Calculated properties

Formula, Symmetry, Theory, Remark, m_h* along the heaviest direction [m_0]
LiGaAl2O2N2, No. 4, "a calculation of effective masses (r2SCAN on HSE06's structure, without spin-orbit coupling)", or more, 50
Ag3Zn8AuSc4O16, P-3m1, DFT (r2SCAN), or more, 50